Computed values

[RPBE//rev-vdW-DF2] reaction (Cp)* → cyclo[CCHCHCHCH]* + H* on Al-terminated γ-TiAl(110) (remark: not checked against measurements): reaction energy (each species adsorbed separately) = 0.50 eV
[optB88-vdW//rev-vdW-DF2] reaction Ti(N(CH3)2)2(NH2)Cl2* → Ti(N(CH3)2)2(NH2)Cl* + Cl* on N/Ti-terminated TiN(100) (remark: this method puts whole depositions too far uphill): reaction energy (each species adsorbed separately) = -0.13 eV